{"compound": "fluorite cerium(IV) oxide", "system": "+1.5% (111) biaxial strain, out-of-plane dimension fixed", "method": "PET-OMat-S+D3(BJ) (machine-learned potential)", "lowest Γ-point phonon frequency excluding acoustic modes (imaginary reported as negative) [cm-1]": 249.5}